Calculated properties

With AM05, we obtain for ZrPd2Cu (I4/mmm) a heat of formation of -0.6 eV per atom.

Calculations on Sr$_{2}$Zn$_{4}$GaSnGe$_{2}$ (Amm2, orthorhombic) with r²SCAN yield a heat of formation of -0.4 eV per atom.